First-principles data

r²SCAN linear response gives HTT lanthanum cuprate a magnon bandwidth from linear-response theory of 502 meV, a θ$_{CW}$ (linear response) of -209 K, a spin-wave velocity (linear response) of 166.1 km/s and a Néel temperature in the mean-field approximation (linear response) of 465 K.

In the lab, CoO (Fm-3m) shows a Curie-Weiss temperature of -330 K (fcc magnetic ion lattice). r²SCAN linear response gives zinc-blende cobalt(II) oxide (space group F-43m) a magnon bandwidth from linear-response theory of 65 meV, a θ$_{CW}$ (linear response) of -568 K, a spin-wave velocity (linear response) of 19.0 km/s and a Néel temperature in the mean-field approximation (linear response) of 159 K.

r²SCAN linear response gives La$_{3}$Cu$_{2}$O$_{7}$ (space group Cmcm) a magnon bandwidth from linear-response theory of 503 meV, a θ$_{CW}$ (linear response) of -197 K, a spin-wave velocity (linear response) of 146.7 km/s and a Néel temperature in the mean-field approximation (linear response) of 741 K.